DFT results

Crystal  System  Theory  Result
rhombohedral BaTiO3  substitutional vanadium impurity at the Ti site  r2SCAN  nearest-neighbour V–O distance, charge state +1 1.75 Å; Δr(V) from the lattice site, q = +1 0.05 Å; nearest-neighbour V–O distance, charge state 0 1.77 Å; Δr(V) from the lattice site, q = 0 0.02 Å; nearest-neighbour V–O distance, charge state -1 1.98 Å; Δr(V) from the lattice site, q = -1 0.09 Å
α-TeO2  substitutional vanadium impurity at the Te site  r2SCAN  nearest-neighbour V–O distance, charge state +1 1.66 Å; Δr(V) from the lattice site, q = +1 0.32 Å; nearest-neighbour V–O distance, charge state 0 1.74 Å; Δr(V) from the lattice site, q = 0 0.38 Å; nearest-neighbour V–O distance, charge state -2 1.77 Å; Δr(V) from the lattice site, q = -2 0.19 Å